First-principles data

With DFT-LDA, we obtain for the polar Pca2₁ phase of HfO2 with 12.5 cat.% Ce ((001) layer strained biaxially by -2%, random alloy modelled by a single Hf28Ce4O64 SQS, no domain walls, long axis as 1 and polarization direction as 3, fluorite taken as the nonpolar reference) (remark: not checked against measurements) a piezoelectric charge constant d33,f of a clamped film, perpendicular to the film plane of -2.26 pm/V. Calculations on a single Hf adatom on bare tetragonal W2N(001), of the β-Mo2N type with r²SCAN+rVV10 (remark: this method missed its lab check on metal adatoms; the adatom is metastable, as it's lower once it enters or rearranges the surface; the slab's magnetism may be an artefact; the surface is metastable, as it has a lower form) yield an Eb of the adatom relative to the free atom (negative = bound) of -6.351 eV. Calculations on SiCH3 adsorbed on Al/Cu-terminated η2-CuAl(001) (axes b < c < a) with optB88-vdW//rev-vdW-DF2 (remark: the same calculation in rev-vdW-DF2 missed its lab check) yield a formation energy taking CH4(g), SiH4(g) and H2(g) as reference states of -0.26 eV. With PBEsol ΔSCF on r²SCAN+rVV10 geometries, we obtain for an N atom (in C6H18N3Ti; bonded to 2 C and Ti; one of 2 alike) of the adsorbed product of the step Ti(NMe2)4 → Ti(NMe2)3* + NMe2* on bare GaAs(110) (coverage 0.74 per nm²) (remark: its lab check passed, but had no case like this; the product may have lower forms; less sure, as electrons probably drifted into a level that the hole pulls down) a N 1s binding energy (referenced to the vacuum level of the adsorbate-free surface, calibrated to one measured line) of 403.56 eV. Calculations on Mg_Co at the Si-terminated CoSi2(111)/Ru(0001) coincidence interface (most compressed Co site, 0.86 nm² per solute atom, 7:13 surface-cell supercell match, 5.2° in-plane twist, strain of 2% and 2% applied to Ru) with r2SCAN meta-GGA (remark: not checked against measurements; an idealized interface, with no sites tried inside the Ru; the solute relaxes over 1 Å off that site) yield a segregation energy from its most stable form, off the lattice sites beside an empty Co site, in bulk CoSi2 (negative if bound) of -1.40 eV. Calculations on a Zn atom (neighbours O at 1.95, 1.97, 2.03 and 2.07 Å; nearest metal Zn at 2.93 Å; 5.41 Å from the defect) at an O vacancy holding one H (charge 0; as H on metal; the missing O was bonded to 1 In and 2 Ga; nearest metals Ga at 1.7 Å, In at 2.2 Å, Ga at 2.9 Å, Ga at 3.2 Å and Ga at 3.6 Å) in non-crystalline In–Ga–Zn oxide with [In]:[Ga]:[Zn] = 1:4:1 with LAK on r²SCAN geometries (remark: not checked against measurements; a learned potential made the glass; it may ionize in a larger cell; the isotropic part lacks core polarization; this form is never the stable one in HSE06) yield an isotropic value of the ⁶⁷Zn hyperfine A tensor of 23.4 MHz, a smallest-magnitude ⁶⁷Zn A-tensor principal component of 20.7 MHz, an intermediate-magnitude ⁶⁷Zn A-tensor principal component of 22.0 MHz and a ⁶⁷Zn hyperfine principal value (largest in magnitude) of 27.5 MHz. With LAK on r²SCAN geometries, we obtain for a Ga atom (bonded to 4 O; 2.77 Å from the defect) at interstitial H (charge -1; as a hydroxyl; nearest metals Zn at 2.6 Å, In at 2.7 Å, Ga at 2.8 Å, In at 2.9 Å and In at 2.9 Å) in non-crystalline In–Ga–Zn oxide with [In]:[Ga]:[Zn] = 5:1:6 (remark: such values missed their lab check; a learned potential made the glass; it may ionize in a larger cell; metals trap two of the electrons, and in HSE06 such forms are almost never as stable as charge +1) a ⁷¹Ga quadrupolar coupling constant C_Q of 13.8 MHz. With r2SCAN meta-GGA, we obtain for S_Si at the 90° Shockley partial in Si (silicon) (Fd-3m, No. 227) (Burgers vector 1/6⟨112⟩, line along ⟨110⟩, glide plane (111), core structure: glide set, with the single-period reconstruction, one defect per 15.4 Å of line) (remark: this method missed its lab check; the clean core has a lower form, which was corrected for) a dislocation binding energy for a Fermi level 0.08 eV above the valence band maximum, positive if attractive of 1.11 eV and a dislocation binding energy for a Fermi level 0.59 eV above the valence band maximum, positive if attractive of 1.66 eV.